Within r2SCAN+rVV10, a shorted capacitor of polar (Pca21) Hf0.5Zr0.5O2 (001) between Mo(110) electrodes (8 cation planes thick, ordered alloy, bcc Mo strained to fit the film, abrupt single-domain model, polarization counted from cubic fluorite, polarized from bottom to top, with one O vacancy between cation planes 5 and 6 from the bottom, on a site that is threefold in the bulk, one per 79 Å², neutral cell, planes counted from the interface that the polarization points away from) (remark: not checked against measurements; the defect is spread over several sites) is found to have an out-of-plane polar cation–anion displacement δz in cation plane 2 of 0.20 Å, an out-of-plane polar cation–anion displacement δz in cation plane 3 of 0.21 Å, an out-of-plane polar cation–anion displacement δz in cation plane 4 of 0.20 Å, an out-of-plane polar cation–anion displacement δz in cation plane 5 of 0.24 Å, an out-of-plane polar cation–anion displacement δz in cation plane 6 of 0.34 Å and an out-of-plane polar cation–anion displacement δz in cation plane 7 of 0.40 Å.